Simulation summary

Formula; Space group; System; Theory; Remark; Result
(10-14) MgCl2 surface; -; "top Mg atom (originally bonded to 5 Cl) carrying 1 tfac (the surface has 1 Cl fewer; tfac = trifluoroacetylacetonate), 1.56 nm^2 surface supercell"; r2SCAN+rVV10; -; "Bader charge of the Mg atom 1.75 e; total Bader charge of the ligands -0.91 e; outward displacement of the Mg atom 0.08 Å; length of the Mg atom's shortest bond to the surface 2.41 Å; number of the Mg atom's remaining bonds to the surface 4"
tetragonal AlInP2; No. 115; interstitial magnesium; r²SCAN; the guest may have taken a host atom's site; Bader charge of the Mg atom (defect charge 0) 1.60 e